ReSSe, sheet
functional: PBEsol
mean density of states in a window of roughly ±0.2 eV centred on E$_{F}$: 0.532 states/eV per atom
mean 2D Young's modulus: 134.1 N/m

TaReSe4 (P-6m2)
functional: LDA
mean density of states in a window of roughly ±0.2 eV centred on E$_{F}$: 0.766 states/eV per atom

InGe (No. 119)
functional: r²SCAN
mean density of states in a window of roughly ±0.2 eV centred on E$_{F}$: 0.464 states/eV per atom

AlAgCoRu (No. 216)
functional: PBE
mean density of states in a window of roughly ±0.2 eV centred on E$_{F}$: 1.078 states/eV per atom
average band velocity magnitude at E$_{F}$: 2.479 10⁵ m/s
DOS spin polarization near E$_{F}$: -63.25 %
arithmetic mean of the Voigt and Reuss shear moduli: 43.22 GPa
Young's modulus (Voigt–Reuss–Hill average): 119.2 GPa
single-crystal elastic constant C11: 185.9 GPa

B1 zirconium(III) nitride
functional: r²SCAN
mean density of states in a window of roughly ±0.2 eV centred on E$_{F}$: 0.327 states/eV per atom
average band velocity magnitude at E$_{F}$: 10.38 10⁵ m/s

NiPdGeSi (No. 26)
functional: PBE
mean density of states in a window of roughly ±0.2 eV centred on E$_{F}$: 0.284 states/eV per atom

iron monoselenide (No. 129)
functional: LDA
remark: doubtful
mean density of states in a window of roughly ±0.2 eV centred on E$_{F}$: 0.733 states/eV per atom
average band velocity magnitude at E$_{F}$: 2.515 10⁵ m/s

GeSiCSn (Pmm2)
functional: PBE
mean density of states in a window of roughly ±0.2 eV centred on E$_{F}$: 0.333 states/eV per atom
average band velocity magnitude at E$_{F}$: 7.513 10⁵ m/s

PbInLi$_{2}$ (No. 225)
functional: r²SCAN
remark: doubtful
mean density of states in a window of roughly ±0.2 eV centred on E$_{F}$: 0.295 states/eV per atom
average band velocity magnitude at E$_{F}$: 12.40 10⁵ m/s

FeNiTe2 (P-3m1), -4.5% biaxial strain in the (10-10) plane, other dimensions held
functional: PBE
mean density of states in a window of roughly ±0.2 eV centred on E$_{F}$: 0.793 states/eV per atom
average band velocity magnitude at E$_{F}$: 3.519 10⁵ m/s

Ni3Sn4 (C2/m), -0.8% biaxial strain in the (010) plane
functional: PBE
mean density of states in a window of roughly ±0.2 eV centred on E$_{F}$: 0.458 states/eV per atom
strain energy per atom: 1.082 meV atom⁻¹
avg. in-plane stress (+ = tension): -1.222 GPa

NiMnCo$_{2}$Fe$_{2}$ (No. 123)
functional: AM05
mean density of states in a window of roughly ±0.2 eV centred on E$_{F}$: 0.954 states/eV per atom
DOS spin polarization near E$_{F}$: -57.93 %
maximum site-projected spin moment: 3.138 μ_B

Ga$_{2}$Nb$_{3}$Ta$_{3}$ (No. 25), same cell size and shape as Ta$_{3}$Nb$_{3}$Pb$_{2}$
functional: PBEsol
mean density of states in a window of roughly ±0.2 eV centred on E$_{F}$: 1.555 states/eV per atom

VNb2TaC4 (R3m), +1.5% uniaxial strain along [0001]
functional: optB88-vdW
mean density of states in a window of roughly ±0.2 eV centred on E$_{F}$: 0.411 states/eV per atom

CrFeSiGe (No. 4)
functional: PBEsol
mean density of states in a window of roughly ±0.2 eV centred on E$_{F}$: 0.870 states/eV per atom
DOS spin polarization near E$_{F}$: -12.84 %
maximum site-projected spin moment: 0.741 μ_B

TiReS2Se2 (P-6m2), -2.25% biaxial strain in the (0001) plane
functional: vdW-DF
mean density of states in a window of roughly ±0.2 eV centred on E$_{F}$: 0.831 states/eV per atom
DOS spin polarization near E$_{F}$: 21.72 %